First-principles data

sp²-bonded amorphous BN, reaction B-N + H2 → B-H + H-N of one molecule with one B-N bond, at one 1.46 Å bond picked as typical, with the attacked B bonded to 3 N, and the leaving N to 3 B at angles of 119° and 129° to the bond
functional: PBE0-D3(BJ) on r2SCAN+rVV10 geometries
remark: not checked against measurements; the glass is a bond-switching model
reactant complex energy with respect to the isolated molecule and the empty glass: -0.17 eV

hydrogenated amorphous silicon carbonitride (a-SiCN:H, 39 at.% H, Si36N22C28H54 cell), reaction Si-H + HCl → Si-Cl + H2 of one molecule with one Si-H bond, at one 1.49 Å bond picked as typical, with the attacked Si bonded to 1 H, 2 N and 1 C, and the leaving H to 1 Si
functional: r2SCAN on r2SCAN+rVV10 geometries
remark: not checked against measurements; the glass is a bond-switching model
reactant complex energy with respect to the isolated molecule and the empty glass: -0.03 eV